Q: What does ωB97M-V/C-PCM//B3LYP-D4 give for Ta–O bond breaking mediated by two HF in the Ta$_{2}$O$_{5}$ model compound TaO(OH)$_{2}$-OTaO(OH)$_{2}$ in water (3 further explicit waters, etchant at 1 mol/L, its parts already together, a path on which the metal first binds the new group) (remark: this method missed its lab check; includes the metal's uptake of water; the metal may hold too few waters; forms with a further bridge, which can be much lower, were left out)?
A: The Gibbs energy of the second transition state relative to the separated reactants (Ta-F forms and H transfer, 25 °C) is -153.2 kJ/mol and the Gibbs energy of the second intermediate relative to the separated reactants (with the bond whole and a new group other than water on the metal, 25 °C) is -228.9 kJ/mol.

Q: What does ωB97M-V/C-PCM//B3LYP-D4 give for the silicon nitride wet-etch step in which aqueous H$_{3}$O⁺ breaks the Si-N bond of the model cluster SiF$_{3}$-NHSi(NH$_{2}$)$_{3}$ by acid hydrolysis (3 further explicit waters, etchant at 1 mol/L, associative path) (remark: this method missed its lab check; in ωB97M-V/SMD it lies below a neighboring minimum, so is no barrier from that side)?
A: The Gibbs energy of the second transition state relative to the separated reactants (H transfer, 25 °C) is -24.3 kJ/mol.

Task: estimate the LC-ωPBE-D3(BJ)/SMD//B3LYP-D4 result for HF–H$_{3}$PO$_{4}$ mixed-etchant cleavage of the Si-O bond of Si(OH)$_{3}$-OH in aqueous solution (3 further explicit waters, etchant at 1 mol/L, its parts already together, associative path) (remark: this method missed its lab check; in ωB97M-V/SMD it lies below a neighboring minimum, so is no barrier from that side).
Answer: Gibbs energy of the second transition state relative to the separated reactants (H transfer, 25 °C) 28.8 kJ/mol

Q: What does ωB97M-V/SMD//B3LYP-D4 give for the wet-etch step in which HF$_{2}$⁻, with NH$_{4}$⁺ present, breaks the Si-Si bond of SiHF-Si on an edge of a ten-atom silicon cluster terminated by H (cluster model of the (100) Si face), in aqueous solution (3 further explicit waters, etchant at 1 mol/L, its parts already together, associative path) (remark: this method missed its lab check; no saddle was found, so a constrained structure stands in for it)?
A: The Gibbs energy of the second transition state relative to the separated reactants (Si-Si breaks, 25 °C) is 55.4 kJ/mol.

Q: What does ωB97M-V/SMD//B3LYP-D4 give for the reaction in water in which the HO$_{2}$⁻ anion oxidizes the Si–H bond of SiH(OH)$_{2}$-H (3 further explicit waters, etchant at 1 mol/L, multistep oxidation) (remark: this method missed its lab check; probably too high, as this functional overestimates saddles with a long O-O bond)?
A: The Gibbs energy of the second transition state relative to the separated reactants (H-O forms, Si-H breaks, O-O breaks and H transfer, 25 °C) is 53.8 kJ/mol.

Q: What does ωB97M-V/C-PCM//B3LYP-D4 give for the aqueous cleavage of the Sn-O bond of Sn(OH)3-OSn(OH)3 (a cluster model of SnO2) by H2O2 (keeping its O-O bond) (3 further explicit waters, etchant at 1 mol/L, a path on which the metal first binds the new group) (remark: this method missed its lab check; in ωB97M-V/SMD it lies below a neighboring minimum, so is no barrier from that side; includes the metal's uptake of water; the metal may hold too few waters; forms with a further bridge, which can be much lower, were left out)?
A: The Gibbs energy of the second transition state relative to the separated reactants (H transfer, 25 °C) is -84.1 kJ/mol.

Task: estimate the ωB97M-V/C-PCM//B3LYP-D4 result for the aqueous cleavage of the Si-O bond of Si(OH)3-OH by HF (6 further explicit waters, etchant at 1 mol/L, associative path) (remark: this method missed its lab check; in ωB97M-V/SMD it lies below a neighboring minimum, so is no barrier from that side).
Answer: Gibbs energy of the second transition state relative to the separated reactants (H transfer, 25 °C) 37.4 kJ/mol

Q: What does ωB97M-V/SMD//B3LYP-D4 give for the aqueous cleavage of the Si-N bond of Si(NHSiH3)F2-NHSiH3 (a cluster model of silicon nitride) by two HF (3 further explicit waters, etchant at 1 mol/L, its parts already together, associative path) (remark: this method missed its lab check; in ωB97M-V/SMD it lies below a neighboring minimum, so is no barrier from that side)?
A: The Gibbs energy of the second transition state relative to the separated reactants (H transfer, 25 °C) is 14.4 kJ/mol, the Gibbs energy of the third transition state relative to the separated reactants (H transfer, 25 °C) is 9.9 kJ/mol and the Gibbs energy of the fourth transition state relative to the separated reactants (Si-O forms, 25 °C) is 16.7 kJ/mol.

Task: estimate the PBE0-D3(BJ)/SMD//B3LYP-D4 result for the Al-As bond-breaking step in wet etching of AlAs (modeled by the Al(OH)$_{2}$(H$_{2}$O)-AsH$_{2}$ cluster) by liquid water (3 further explicit waters, in pure water, hydrolysis) (remark: this method missed its lab check; in ωB97M-V/SMD it lies below a neighboring minimum, so is no barrier from that side; includes the metal's uptake of water; the metal may hold too few waters).
Answer: Gibbs energy of the second transition state relative to the separated reactants (H transfer, 25 °C) 0.2 kJ/mol

Q: What does r²SCAN-D4/SMD//B3LYP-D4 give for Sn-O bond breaking by aqueous HF/H$_{3}$O⁺ etchant in the SnF$_{3}$-OSi(OH)$_{3}$ cluster model of Sn silicate (3 further explicit waters, etchant at 1 mol/L, its parts already together, a path on which the metal first binds the new group) (remark: this method missed its lab check; in ωB97M-V/SMD it lies below a neighboring minimum, so is no barrier from that side; includes the metal's uptake of water; the metal may hold too few waters; forms with a further bridge, which can be much lower, were left out)?
A: The Gibbs energy of the second transition state relative to the separated reactants (H transfer, 25 °C) is -108.8 kJ/mol.

Task: estimate the ωB97M-V/SMD//B3LYP-D4 result for SiGe etching by aqueous OH⁻ plus N(CH$_{3}$)$_{4}$⁺ (cluster Si(GeH$_{3}$)$_{2}$(OH)-GeH$_{3}$, Si-Ge bond broken) (3 further explicit waters, etchant at 1 mol/L, its parts already together, associative path) (remark: this method missed its lab check; in ωB97M-V/SMD it lies below a neighboring minimum, so is no barrier from that side; the vibrations don't confirm a saddle).
Answer: Gibbs energy of the second transition state relative to the separated reactants (Si-Ge breaks, 25 °C) -5.3 kJ/mol

Task: estimate the r²SCAN-D4/SMD//B3LYP-D4 result for the aqueous cleavage of the Si-O bond of Si(OH)2F-OSi(OH)3 (a cluster model of SiO2) by acid hydrolysis with H3O⁺ (4 further explicit waters, etchant at 1 mol/L, associative path) (remark: this method missed its lab check; in ωB97M-V/SMD it lies below a neighboring minimum, so is no barrier from that side; probably too high, as the hydronium must stay beside the bond).
Answer: Gibbs energy of the second transition state relative to the separated reactants (H transfer, 25 °C) 41.2 kJ/mol

Task: estimate the ωB97M-V/SMD//B3LYP-D4 result for aqueous Ge-O scission with HF as the etching species (Ge(OH)$_{3}$-OGe(OH)$_{3}$ cluster for GeO$_{2}$) (1 further explicit water, etchant at 1 mol/L, associative path) (remark: this method missed its lab check; in ωB97M-V/SMD it lies below a neighboring minimum, so is no barrier from that side).
Answer: Gibbs energy of the second transition state relative to the separated reactants (H transfer, 25 °C) 16.7 kJ/mol

Q: What does DLPNO-CCSD(T)/CBS//B3LYP-D4 plus ωB97M-V/SMD solvation give for Si-Cl bond scission by HF in the halogen-etched Si model cluster Si(SiH$_{3}$)$_{3}$-Cl in water (1 further explicit water, etchant at 1 mol/L, associative path) (remark: this method missed its lab check; no saddle was found, so a constrained structure stands in for it; in ωB97M-V/SMD it lies below a neighboring minimum, so is no barrier from that side)?
A: The Gibbs energy of the second transition state relative to the separated reactants (Si-Cl breaks, 25 °C) is 55.4 kJ/mol.

Q: What does LC-ωPBE-D3(BJ)/SMD//B3LYP-D4 give for the aqueous oxidation of the Ge-Si bond of Ge(OH)F2-SiH3 (a cluster model of SiGe) by HO2⁻ (3 further explicit waters, etchant at 1 mol/L, multistep oxidation) (remark: this method missed its lab check; no saddle was found, so a constrained structure stands in for it)?
A: The Gibbs energy of the second transition state relative to the separated reactants (Si-O forms, Ge-Si breaks and Ge-O breaks, 25 °C) is 11.5 kJ/mol.

Q: What does ωB97M-V/C-PCM//B3LYP-D4 give for SiO$_{2}$ etching by aqueous HF$_{2}$⁻ plus NH$_{4}$⁺ (cluster Si(OSiH$_{3}$)(OH)F-OSiH$_{3}$, Si-O bond broken) (3 further explicit waters, etchant at 1 mol/L, its parts already together, associative path) (remark: this method missed its lab check; in ωB97M-V/SMD it lies below a neighboring minimum, so is no barrier from that side; the vibrations don't confirm a saddle)?
A: The Gibbs energy of the second transition state relative to the separated reactants (H transfer, 25 °C) is 29.8 kJ/mol.